Computed values

Formula & Symmetry & Case & Method & Remark & Result \\
\hline
LaLuO3 & P2/c & 2 + 2 superlattice & DFT (r2SCAN) & - & volume 14 Å³/atom \\
LaAsTe & Pnma & - & PET-MAD-S 1.6 (machine-learned potential) & - & formation energy -1.5 eV/atom \\
KNaPo & P4/nmm & - & hybrid DFT (HSE06) & - & volume 38 Å³/atom \\
ScCu4Sn & F-43m & - & DFT (r2SCAN) & - & lattice constant a 7.050 Å; density 7.920 g/cm³; mean distance to the nearest neighbour 2.629 Å; mean distance from Cu to its 6 nearest neighbours 2.493 Å \\
Ca$_{2}$Ag$_{3}$Ga & R$\bar{3}$m & - & hybrid DFT (HSE06) & - & calculated band gap 0.0 eV \\
ZnCd$_{5}$Se$_{2}$Te$_{4}$ & P3m1 & - & CAM-B3LYP & - & calculated band gap 3.6 eV \\
Cr4BC & P4/nbm & 1 + 1 superlattice & DFT (LDA) & doubtful: it includes the strain energy of another functional's geometry & formation energy -0.2 eV/atom \\
Ni$_{2}$Pd$_{2}$Si & Cmmm & 1 + 1 superlattice & LAK & - & density of states within about 0.4 eV of the Fermi level 0.680 states/eV per atom \\
Cu$_{4}$NiAg & Amm2 & - & DFT (r2SCAN) & - & density of states within about 0.4 eV of the Fermi level 0.420 states/eV per atom \\
Co$_{2}$Cu$_{3}$Pd$_{3}$ & Pmmn & 2 + 2 superlattice & DFT-PBEsol & - & formation energy 0.1 eV/atom \\
Ni$_{3}$Cd & P6$_{3}$/mmc & - & DFT (r2SCAN) & - & net magnetic moment 0.4 μB/atom \\
PtAuAg2 & R-3m & 1 + 1 superlattice & MACE-MPA-0 (machine-learned potential) & - & shear modulus (Hill average) 36.87 GPa; Young's modulus (Hill average) 101.1 GPa; elastic constant C11 208.8 GPa; elastic constant C12 110.4 GPa; elastic constant C13 88.94 GPa; elastic constant C33 191.4 GPa \\
TiIr$_{5}$ & Cmmm & - & SevenNet-0 (machine-learned potential) & - & bulk modulus 287 GPa \\
Ta$_{5}$Cu & P4/mmm & - & vdW-DF2 & doubtful: it includes the strain energy of another functional's geometry & formation energy 0.1 eV/atom \\
HfNb$_{2}$ & Cmcm & - & HISS & - & calculated band gap 0.0 eV \\
SrAuSnPb & C2/m & 2 + 2 superlattice & DFT (r2SCAN) & - & density of states within about 0.4 eV of the Fermi level 0.356 states/eV per atom \\